transition-state theory on rev-vdW-DF2//r2SCAN+rVV10 run on Si(100)-(2×1), with one H on each dimer atom, etch step (*Ge)2(*SiH)SiH + HCl(g) → (*Ge)2SiHCl + *SiH2 (HCl breaking the Si-Si dimer bond; Ge in place of two of the site's Si neighbours), 1.18 nm² cell (remark: r2SCAN+rVV10 missed its lab check on barriers) finished: log10 r (r in s⁻¹ per free site) from the gas phase at 1 Torr, 25 °C = -14.7, log10 r (r in s⁻¹ per free site) from the gas phase at 1 Torr, 250 °C = -7.1, log10 r (r in s⁻¹ per free site) from the gas phase at 1 Torr, 600 °C = -2.9, log10 of the rate constant (s⁻¹) from the adsorbed state at 25 °C = -7.9